Compound  Space group  Case  Functional  Remark  Result
the reaction Al(hfac)(CH3)* → Al(hfac)* + CH3* on Rh(100)  -  hfac: hexafluoroacetylacetonate  optB88-vdW//rev-vdW-DF2  this method puts whole depositions too far uphill  reaction energy for separately adsorbed reactants and products 0.60 eV
AlFe  #221  in shear on (112) along [-1-11], other stresses relaxed  DFT-r2SCAN  a lower, probably false magnetic state was set aside; run without spin, though a magnetic state lies lower at the highest stress; past the first instability in r2SCAN  true shear stress τ at γ = 26.2% 15.9 GPa; true shear stress τ at γ = 27.1% 15.6 GPa; true shear stress τ at γ = 28% 15.1 GPa
wurtzite AlN  #186  aluminum-site tin (Sn(Al)), charge 0, spin 1/2, about Cs symmetry, nucleus: Al with 4 N at 1.88 to 1.89 Å, 3.06 Å from the atom with the most spin, mean of 2 alike  DFT-HSE06  this charge is never the stable one; the isotropic part lacks core polarization  isotropic ²⁷Al HFCC -8.03 MHz; axial part b of the aluminum-27 hyperfine interaction (A∥ = A_iso + 2b) 0.27 MHz
amorphous In-Ga oxide (In:Ga = 1:5)  -  O atom (bonded to 3 Ga; 3.81 Å from the defect) at interstitial H (charge +1; as a hydroxyl; nearest metals Ga at 2.5 Å, Ga at 2.6 Å, In at 2.8 Å, Ga at 2.8 Å and Ga at 2.8 Å)  DFT-r2SCAN  such values missed their lab check; a learned potential made the glass; includes a lasting rearrangement of the glass  nuclear quadrupole coupling constant C_Q of ¹⁷O 5.05 MHz; EFG tensor asymmetry 0.51
short-circuited Al/PbTiO₃/Al heterostructure (tetragonal P4mm film, all layers (001)-oriented)  -  16 cation planes thick, ending in TiO2 below and PbO above, fcc Al strained to fit the film, abrupt single-domain model, polarized toward the top interface, planes counted from the interface that the polarization points away from  r2SCAN+rVV10  not checked against measurements  layer-projected DOS at the Fermi energy, cation layer 13 0.0026 per eV per cation; layer-projected DOS at the Fermi energy, cation layer 14 0.0079 per eV per cation; layer-projected DOS at the Fermi energy, cation layer 15 0.062 per eV per cation; layer-projected DOS at the Fermi energy, cation layer 16 0.28 per eV per cation
beta-Si₃N₄  -  phosphorus-germanium pair (P(Si)–Ge(Si)), charge 0, spin 1/2, about C1 symmetry, nucleus: N with 2 Si at 1.70 to 1.71 Å and 1 Ge at 1.86 Å, 1.86 Å from the atom with the most spin  DFT-HSE06  this charge is never the stable one  a_iso(¹⁴N) 15.3 MHz; dipolar hyperfine coupling T of ¹⁴N (A∥ = A_iso + 2T) 1.38 MHz; ¹⁴N quadrupole coupling constant e²qQ/h -2.49 MHz; asymmetry parameter of the electric-field-gradient (EFG) tensor 0.43; spin density integrated over the atom's Voronoi cell 0.030 electrons; s-projected spin magnetization within the atom's PAW sphere 0.005 electrons
hydroxylated wurtzite ZnO(101̄0) bearing terminal OH, bridging OH and H₂O at 3.0, 3.0 and 3.0 per nm² respectively  -  surface O atom (bonded to Mo of the adsorbate; accepting an H bond from O; 2.0 Å above the adsorbate-free surface's top heavy atom) beside reacted MoF6 (turned into F6MoO (with O from the slab, on Zn)), coverage 0.75 per nm²  HSE06 ΔSCF on r2SCAN+rVV10 geometries  its lab check passed, but had no case like this; other products may be lower; less sure, as electrons probably drifted into a level that the hole pulls down  O 1s binding energy (referenced to the vacuum level of the adsorbate-free surface, calibrated to one measured line) 536.45 eV; O 1s chemical shift referenced to the substrate's own O 1s line 1.50 eV
gas-phase protolysis Ru(MeCp)2 + HCOOH → Ru(HCOO)(MeCp) + MeCpH  -  MeCpH: 1-methylcyclopentadiene  PBE0-D3(BJ)//ωB97X-D3(BJ)  the same calculation in ωB97M-V missed its lab check on transition metals' reaction enthalpies  ΔH of reaction at 298 K 200.6 kJ/mol
gaseous Ti(SMe)4  -  name: tetrakis(methanethiolato)titanium  G0W0@ωB97X-D3(BJ)//ωB97X-D3(BJ)  not checked against measurements  ionization energy of occupied level 7, counted from the highest, degenerate levels grouped 12.8 eV; ionization energy of occupied level 8, counted from the highest, degenerate levels grouped 14.8 eV; ionization energy of occupied level 9, counted from the highest, degenerate levels grouped 15.1 eV; ionization energy of occupied level 10, counted from the highest, degenerate levels grouped 19.8 eV; ionization energy of occupied level 11, counted from the highest, degenerate levels grouped 24.0 eV
3C-SiC  #216  carbon-site copper (Cu(C)), charge +2, 1 unpaired electron  DFT-r2SCAN  rough, as its electronic state depends on the k-points  off-center displacement of Cu 0.18 Å
pristine β-Ga₂O₃(010)  -  band of the antisymmetric Si-C stretch of CH3 bonded to Si (mixed with the rock of CH3 bonded to Si; one mode per cell) at the reacting site after the step SiMe3(NMe2) → SiMe3* + NMe2*, 1.4 nm² cell  rev-vdW-DF2  such values missed their lab check in r2SCAN+rVV10; the product may have lower forms  ω_harm 661 cm⁻¹
(CH₃)₃CNH₂ adsorbed on the (111) surface of Ir precovered with 2.5 Me-amd per nm²  -  1.61 nm² cell, Me-amd: N,N'-dimethylacetamidinate  rev-vdW-DF2  -  minimum bond length from adsorbed-species nitrogen to surface iridium 2.18 Å; length of the longest C-C bond within the adsorbed species 1.54 Å; internal C-N bond length of the adsorbate 1.50 Å
fluorinated monoclinic HfO₂(001) surface bearing 7.6 bridging F/nm², after 2.8 O/nm² were each substituted by 2 F  -  reaction O(surface) + 2 HF(g) → 2 F(surface) + H2O(g), 1.05 nm² cell  r2SCAN+rVV10  not checked against measurements; a rebuilt layer, which a real surface needn't reach; the starting surface has a lower form  mean energy of reaction for building up this coverage from zero -1.90 eV; mean energy of reaction for raising the coverage from 1.9 per nm² to this value -1.74 eV
α-Al2O3  R-3c  Y on Al's site next to Zn on Al's site, charge +2, spin 3/2, about C1 symmetry, nucleus: O with 3 Al at 1.87 to 2.01 Å, 4.75 Å from the atom with the most spin  DFT-HSE06  the ground state is unsure  p-projected spin magnetization within the atom's PAW sphere 0.563 electrons
the aqueous conversion of [Ni(CH2N5)2(OH)(H2O)3]⁻ (octahedral, triplet, ligand bound by 2 ring N) to [Ni(CH2N5)2(OH)(H2O)2]⁻ (square pyramidal, triplet, ligand bound by 2 ring N)  -  balanced by liquid water; ligand, in any protonation state: 5-aminotetrazolate  LC-ωPBE-D3(BJ)/SMD//B3LYP-D4 with no outer waters  not checked against measurements; a species may have a lower form  Gibbs energy change under standard-state conditions at 25 °C -5.4 kJ/mol
α-cristobalite SiO2(101) with 4.9 single silanols per nm²  -  band of the Hf-S stretch of SH bonded to Hf (mixed with the torsion of SH bonded to Hf; one mode per cell) at the reacting site after the step O-HfBr3* + H2S → O-HfBr2(SH)* + HBr (earlier: HfBr4 binds at O-H and loses Br as HBr), 1.6 nm² cell  DFT-PBEsol  such values missed their lab check in r2SCAN+rVV10; the product may have lower forms; less sure, as it couples to atoms that were held  ω_harm 334 cm⁻¹
single F atom adsorbed on W(100)  -  -  transition-state theory on PBEsol  the same calculation in r2SCAN+rVV10 missed its lab check on barriers; the prefactor is assumed, and may be tenfold off  hopping rate per path in the easiest direction at 25 °C 3.6e+10 s⁻¹; hopping rate per path in the easiest direction at 100 °C 1.3e+11 s⁻¹
clean, distorted cubic TaN(100) surface  -  surface Ta atom (bonded to 5 N, and to I of the adsorbate; 0.6 Å below the adsorbate-free surface's top heavy atom; one of 2 alike) beside reacted HI (split into I (on Ta) and H (on Ta)), coverage 0.65 per nm²  PBEsol ΔSCF on r2SCAN+rVV10 geometries  its lab check passed, but had no case like this; the thin slab distorts; the surface is metastable, as it has a lower form; the slab is probably too thin, so it may be 0.4 eV off; its calibration, in a metal, may not carry over; other products may be lower  Ta 4f7/2 core-level binding energy relative to EF (calibrated against one experimental peak) 23.65 eV
α-AlF₃(011̄2) at the hexacoordinated surface site  -  reaction Al(hfac)2* + F* → Al vacancy + AlF(hfac)2(g) at a top Al atom (originally bonded to 6 F), 1.92 nm² cell  r2SCAN+rVV10  not checked against measurements; a state may be metastable  desorption energy of the etching product 5.84 eV
m-phase Hf₀.₅Zr₀.₅O₂ (P21/c) containing scandium at 9.38% and phosphorus at 9.38% of all cations  -  stress-free, one quasi-random Hf13Zr13Sc3P3O64 cell  DFT-r2SCAN  not checked against measurements  calculated band gap (counting any defect levels) 4.04 eV
reaction Al(C2H5)2(EtCp)* → Al(C2H5)2* + (EtCp)* on Al/Ru-terminated RuAl(110)  -  -  rev-vdW-DF2  this method missed its lab check  transition-state energy referenced to the vapour-phase reactant -3.14 eV
Ti(N(CH₃)₂)4* on Ti₅Si₃(0001) (Si/Ti-terminated)  -  -  rev-vdW-DF2  this method missed its lab check  adsorbate binding energy (negative = attractive) -3.28 eV; formation energy relative to Ti(s), CH₄(g), NH₃(g) and H₂(g) 2.52 eV
fluorite CaF₂  -  fluorine-sodium pair (Fᵢ–Na(Ca)), charge 0, atom: F with 3 Ca at 2.30 to 2.32 Å, 1 Na at 2.50 Å and 1 F at 2.89 Å, 2.5 Å from the defect  DFT-r2SCAN  -  ground-state partial charge on fluorine from Bader analysis -0.84 e; defect-induced change in the Bader charge on fluorine 0.01 e
the transition state of the gas-phase oxidative addition RhCl(CO) + HF → RhHClF(CO)  -  triplet path  ωB97X-D3(BJ)  -  breaking F–H bond length 1.52 Å; Mayer bond order for the F-H bond being cleaved 0.20; forming Rh–F bond length 2.04 Å; MBO(Rh···F) for the bond being formed 0.53; forming Rh–H bond length 1.53 Å; MBO(Rh···H) for the bond being formed 0.72
SiCl₂OC(CH₃)(CHC(CH₃)(O))(a) → SiClOC(CH₃)(CHC(CH₃)(O))(a) + Cl(a) on CoSi₂ (110) with Co/Si termination  -  -  optB88-vdW//rev-vdW-DF2  not checked against measurements  reaction energy for separately adsorbed reactants and products -0.03 eV
a-In-Ga-O (cation ratio In:Ga = 1:1)  -  H atom (neighbours Ga at 1.80 Å (which has 4 O), In at 1.84 Å (4 O); nearest O at 2.30 and 2.43 Å) at an O vacancy holding one H (charge +1; as H on metal; the missing O was bonded to 1 In and 2 Ga; nearest metals Ga at 1.6 Å, In at 2.1 Å, Ga at 2.1 Å, In at 3.5 Å and Ga at 3.7 Å)  LAK on r2SCAN geometries  such values missed their lab check, which had only other elements; a learned potential made the glass  ²H QCC (C_Q) 0.046 MHz; EFG tensor asymmetry 0.62
bilayer of GaSe-type GaInS2 (S-Ga-In-S from the bottom) on GaSe in AbbA AbbA stacking  -  sites lettered from the bottom, anions in capitals, strained to a common lattice  DFT (LDA)  not checked against measurements  relative stacking energy (AbbA BccB set to zero) 62.53 meV per unit cell; distance from the top atomic plane of the lower layer to the bottom atomic plane of the upper layer 3.773 Å; out-of-plane potential difference (top minus bottom, in vacuum) -346.2 mV
clean Al(111) surface  -  O atom (bonded to C, and to Al of the surface) of intact adsorbed HCOOH, coverage 0.91 per nm²  r2SCAN on r2SCAN+rVV10 geometries  -  initial-state Bader charge of O (no core hole) -1.38 e; final-state Bader charge of O, including the core-hole charge -0.83 e; Bader electrons gained by the adsorbate upon core-hole creation (overestimates the charge transfer) 0.42
InGaZnO₄ (amorphous, low density, 4.75 g/cm³)  -  Zn atom (bonded to 3 O; to 4 O without the defect; 3.16 Å from the defect) at an O vacancy holding two H (charge 0; as two H on metals; the missing O was bonded to 1 In and 3 Zn; nearest metals Zn at 1.8 Å, In at 1.9 Å, Zn at 2.0 Å, Zn at 3.2 Å and Zn at 3.2 Å)  DFT-r2SCAN  such values missed their lab check; a learned potential made the glass; includes a lasting rearrangement of the glass  C_Q (e²qQ/h) of ⁶⁷Zn 45.9 MHz; EFG tensor asymmetry 0.68
ZrSiO₄ in the amorphous state  -  one Ne atom, at one cell's lowest site, centred 2.55 Å from the nearest atom of the undisturbed glass, closest contact Ne to O 2.64 Å  r2SCAN+rVV10  not checked against measurements; a learned potential made the glass  solution energy (relative to the free gas, negative if bound) -0.09 eV; solution-energy zero-point correction ΔE_ZPE 0.02 eV
gallium at the (101̄2)[12̄10] symmetric tilt grain boundary in hcp ruthenium  -  one solute atom per 0.69 nm²  DFT-PBEsol  only its sign in r2SCAN was checked against measurements  Rice-Wang strengthening energy per solute atom (positive = strengthening, negative = embrittling), solute left at its as-cleaved site -0.59 eV
(100) surface of TiN, initially bare, where 2.8 N per nm² are each replaced by 3 Cl  -  recoil ejection of TiCl from the surface, kick along the outward normal to the group TiCl as a whole with ligands that it shared with its neighbours, which has 1 Ti-N, 3 Ti-Cl and 1 Cl-Ti bonds to the surface and whose Ti lies 0.48 Å below the highest atom, 0.71 nm² cell at 0 K, one trajectory after a recoil of 10.74 eV  r2SCAN molecular dynamics  -  potential energy change at 10.28 fs 1.15 eV; potential energy change at 21.52 fs 2.12 eV; potential energy change at 32.94 fs 2.77 eV; potential energy change at 46.29 fs 3.45 eV; potential energy change at 59.53 fs 4.19 eV; potential energy change at 74.53 fs 4.85 eV